DFT results

Calculations on chalcopyrite CuBS$_{2}$ with derived from AMSET without the carriers' screening of phonons (r2SCAN's bands fitted to HSE06's, with spin-orbit coupling), and from the phonons' Boltzmann equation (r2SCAN) yield a peak n-type ZT at 600 K with the lattice thermal conductivity scaled from 300 K of 0.18.
With derived from AMSET without the carriers' screening of phonons (r2SCAN's bands fitted to HSE06's, with spin-orbit coupling), and from the phonons' Boltzmann equation (r2SCAN+rVV10), we obtain for CaMgS2 (R-3m) a peak n-type ZT at 600 K with the lattice thermal conductivity scaled from 300 K of 0.092.
Calculations on barium copper scandium telluride (BaCuScTe$_{3}$) (Cmcm, No. 63) with derived from AMSET without the carriers' screening of phonons (r2SCAN's bands fitted to HSE06's, with spin-orbit coupling), and from the phonons' Boltzmann equation (r2SCAN+rVV10) yield a peak n-type ZT at 600 K with the lattice thermal conductivity scaled from 300 K of 0.271.
With derived from AMSET without the carriers' screening of phonons (r2SCAN's bands fitted to HSE06's, with spin-orbit coupling), and from the phonons' Boltzmann equation (r2SCAN), we obtain for Ag2 Mg1 Se4 Si1 (I$\bar{4}$2m, No. 121) a peak n-type ZT at 600 K with the lattice thermal conductivity scaled from 300 K of 0.466.
With derived from AMSET without the carriers' screening of phonons (r2SCAN's bands fitted to HSE06's, with spin-orbit coupling), and from the phonons' Boltzmann equation (r2SCAN), we obtain for ordered Mg$_{0.2}$Zn$_{0.8}$Se (I$\bar{4}$, No. 82) (temperature: 300) a peak n-type ZT at 600 K with the lattice thermal conductivity scaled from 300 K of 0.0392.
With derived from AMSET without the carriers' screening of phonons (r2SCAN's bands fitted to HSE06's, with spin-orbit coupling), and from the phonons' Boltzmann equation (r2SCAN+rVV10), we obtain for ordered Mg$_{0.75}$Zn$_{0.25}$Te (I$\bar{4}$2m, No. 121) (temperature: 300) a peak n-type ZT at 600 K with the lattice thermal conductivity scaled from 300 K of 0.047.
Calculations on Ag2 Ge1 Mg1 Se4 (I$\bar{4}$, No. 82) with derived from AMSET without the carriers' screening of phonons (r2SCAN's bands fitted to HSE06's, with spin-orbit coupling), and from the phonons' Boltzmann equation (r2SCAN) yield a peak n-type ZT at 600 K with the lattice thermal conductivity scaled from 300 K of 0.67.
With derived from AMSET without the carriers' screening of phonons (r2SCAN's bands fitted to HSE06's, with spin-orbit coupling), and from the phonons' Boltzmann equation (r2SCAN+rVV10), we obtain for magnesium zinc selenide (MgZn$_{2}$Se$_{3}$) (Cmc2$_{1}$, No. 36) (temperature: 300) a peak n-type ZT at 600 K with the lattice thermal conductivity scaled from 300 K of 0.0424.